First-principles data

MACE-MPA-0+D3(BJ) (machine-learned potential) run on skippenite (Bi2Se2Te), free-standing 2D crystal, number of layers: 1 finished: cleavage energy = 0.39 J/m^2
rVV10 run on 3R-MoTe2 (R3m), sheet, 3 layers finished: cleavage energy = 0.46 J/m^2
PBE+D3(BJ) run on In2Te5 (Cmc2_1), free-standing 2D crystal, number of layers: 2 finished: cleavage energy = 0.40 J/m^2
PBE+D3(BJ) run on CdI2-type NiO2, free-standing 2D crystal, number of layers: 2 finished: cleavage energy = 0.34 J/m^2
r2SCAN+D3(BJ) run on SnSSe (P2_1/m), free-standing 2D crystal, number of layers: 2 finished: cleavage energy = 0.29 J/m^2
DFT-PBE run on rhombohedral graphite (C) (R-3m), sheet, 4 layers (remark: doubtful: it includes the strain energy of another functional's geometry) finished: cleavage energy = -0.11 J/m^2
PET-OMAD-S+D3(BJ) (machine-learned potential) run on InGaSSe (R3m), free-standing 2D crystal, number of layers: 1 finished: cleavage energy = 0.47 J/m^2
PBE+D3(BJ) run on SnPtS4 (P2/m), sheet, 2 layers finished: cleavage energy = 0.44 J/m^2
rev-vdW-DF2 run on pyrochroite H2MnO2 (P-3m1), sheet, 3 layers (remark: not the ground state) finished: cleavage energy = 0.48 J/m^2
PBE+D3(BJ) run on HfZr2Se6 (P-31m), sheet, 1 layer finished: cleavage energy = 0.44 J/m^2
DFT (LDA) run on 4H-SnS2 (P63mc), sheet, 5 layers finished: cleavage energy = 0.21 J/m^2
rev-vdW-DF2 run on GeBiSbTe4 (C2/m), free-standing 2D crystal, number of layers: 1 (remark: doubtful) finished: cleavage energy = 0.30 J/m^2
MACE-MPA-0+D3(BJ) (machine-learned potential) run on Sn3SSe5 (Cm), free-standing 2D crystal, number of layers: 2 finished: cleavage energy = 0.38 J/m^2
PBE+D3 run on BiSbS2I2 (Pmn21), sheet, 1 layer finished: cleavage energy = 0.40 J/m^2
PBE+D3(BJ) run on GaAlO3 (R3m), free-standing 2D crystal, number of layers: 2 finished: cleavage energy = 0.96 J/m^2
PBE+D3(BJ) run on WMoTe4 (Pm), free-standing 2D crystal, number of layers: 1 finished: cleavage energy = 0.57 J/m^2
r2SCAN+D3(BJ)-ATM run on CaCdBr4 (P2/m), free-standing 2D crystal, number of layers: 1 finished: cleavage energy = 0.15 J/m^2
DFT (LDA) run on PbO (P4/nmm), free-standing 2D crystal, number of layers: 2 finished: cleavage energy = 0.33 J/m^2
PET-OMAD-S+D3(BJ) (machine-learned potential) run on 3R-MoS2, free-standing 2D crystal, number of layers: 2 finished: cleavage energy = 0.91 J/m^2
DFT (LDA) run on GeAsSe (Pnna), free-standing 2D crystal, number of layers: 1 finished: cleavage energy = 0.26 J/m^2
PBE+D3(BJ) run on Zn2PBr (R3m), free-standing 2D crystal, number of layers: 2 finished: cleavage energy = 0.31 J/m^2
PBE+D3(BJ) run on Hf2TiS6 (C2/m), free-standing 2D crystal, number of layers: 2 finished: cleavage energy = 0.45 J/m^2
PBE+D3(BJ) run on HfSeTe (P3m1), free-standing 2D crystal, number of layers: 2 finished: cleavage energy = 0.48 J/m^2
PBE+D4 run on In2TeSe (R3m), free-standing 2D crystal, number of layers: 2 finished: cleavage energy = 0.32 J/m^2